Calculated properties

Calculations on cubic P₃Ru (space group No. 204) with PBEsol, at 300 K with vibrations yield a V(300 K) from PBEsol including phonons of 15.99 Å3/atom.
Calculations on rhombohedral Ag₃CuDyMg₅ (space group No. 160) with PBEsol, at 300 K with vibrations yield a V(300 K) from PBEsol including phonons of 19.37 Å3/atom.